Simulation summary

PtSn2Se6 (R-3) by mBEEF => hole effective mass (harmonic mean over directions) 0.292 mₑ
NaNbO₂ (R3m) by vdW-DF3-opt2 => hole effective mass (harmonic mean over directions) 0.690 mₑ
BaAlGaSiSe₆ (P1) by r2SCAN+D3(BJ)-ATM (remark: doubtful) => hole effective mass (harmonic mean over directions) 1.029 mₑ
NaLiTiF₆ (P312) by WC (remark: doubtful) => hole effective mass (harmonic mean over directions) 3.181 mₑ
TlAlPAs (R3m) by MS2 => hole effective mass (harmonic mean over directions) 0.112 mₑ
ordered Mg₀.₅Cd₀.₅Pb₂SSe₂ (Cm) by DFT (LDA) (remark: doubtful) => hole effective mass (harmonic mean over directions) 0.374 mₑ
Cu₂TiTe₃ (Imm2) by DFT-HSE06 (remark: doubtful) => hole effective mass (harmonic mean over directions) 0.506 mₑ
Sb₃InSe₂S₂Te₂ (Cm) by rVV10 => hole effective mass (harmonic mean over directions) 0.157 mₑ